First-principles data

Crystal  Case  Theory  Remark  Result
P-doped 2H-WSe₂ (P63/mmc) with 1% of Se sites substituted (3.2×10²⁰ cm⁻³)  bulk layered crystal, periodic array of neutral dopants, at the undoped r2SCAN+rVV10 lattice, no spin-orbit coupling  TASK on r2SCAN+rVV10 geometries  not checked against measurements; the sampled k-points may miss some valleys  energy difference between the valence band edge and the Fermi level (Ev − EF) 0.163 eV; height of the conduction-band minimum (CBM) above the Fermi energy 1.502 eV
InAlP2 (P-4m2) with Be on 3.12% of the Al sites (3.4×10²⁰ cm⁻³)  ordered alloy, periodic array of neutral dopants, at the undoped r2SCAN lattice, no spin-orbit coupling  TASK on r2SCAN geometries  not checked against measurements  hole Fermi energy Ev − EF of the undoped host at equal hole density in the rigid-band approximation 0.155 eV; DOS at the Fermi level in the rigid-band approximation (undoped host, same hole density) 4.1e+21 per eV per cm³
Sb-doped 2H-WS₂ (P63/mmc) with 1% of S sites substituted (3.7×10²⁰ cm⁻³)  bulk layered crystal, periodic array of neutral dopants, at the undoped r2SCAN+rVV10 lattice, no spin-orbit coupling  r2SCAN on r2SCAN+rVV10 geometries  not checked against measurements  εv − εF for the undoped host with a jellium background at matched hole concentration 0.268 eV
AlP:Mg (F-43m, N_Mg = 7.6×10²⁰ cm⁻³, 3.12% of Al sites)  periodic array of neutral dopants, at the undoped r2SCAN lattice, no spin-orbit coupling  HSE06 on r2SCAN geometries  not checked against measurements  hole Fermi energy Ev − EF of the undoped host at equal hole density in the rigid-band approximation 0.134 eV; DOS at the Fermi level in the rigid-band approximation (undoped host, same hole density) 8.2e+21 per eV per cm³
2H-MoSe2 (P63/mmc) with P on 1% of the Se sites (3.2×10²⁰ cm⁻³)  bulk layered crystal, periodic array of neutral dopants, at the undoped r2SCAN+rVV10 lattice, no spin-orbit coupling  LAK on r2SCAN+rVV10 geometries  not checked against measurements  hole Fermi energy Ev − EF of the undoped host at equal hole density in the rigid-band approximation 0.182 eV; DOS at the Fermi level in the rigid-band approximation (undoped host, same hole density) 2.7e+21 per eV per cm³
GaAlAs2 (P-4m2) with Be on 6.25% of the Ga sites (6.8×10²⁰ cm⁻³)  ordered alloy, periodic array of neutral dopants, at the undoped r2SCAN lattice, no spin-orbit coupling  TASK on r2SCAN geometries  not checked against measurements  energy difference between the valence band edge and the Fermi level (Ev − EF) 0.185 eV; height of the conduction-band minimum (CBM) above the Fermi energy 2.194 eV
SiGe:Be (F-43m, [Be] = 1.5×10²¹ cm⁻³, 6.25% of the Si sublattice)  ordered alloy, periodic array of neutral dopants, at the undoped r2SCAN lattice, no spin-orbit coupling  LAK on r2SCAN geometries  not checked against measurements  hole Fermi energy Ev − EF of the undoped host at equal hole density in the rigid-band approximation 0.660 eV; DOS at the Fermi level in the rigid-band approximation (undoped host, same hole density) 7.8e+21 per eV per cm³
AlAs (F-43m) with Cd on 3.12% of the Al sites (6.8×10²⁰ cm⁻³)  periodic array of neutral dopants, at the undoped r2SCAN lattice, no spin-orbit coupling  HSE06 on r2SCAN geometries  not checked against measurements  energy difference between the valence band edge and the Fermi level (Ev − EF) 0.126 eV; height of the conduction-band minimum (CBM) above the Fermi energy 2.107 eV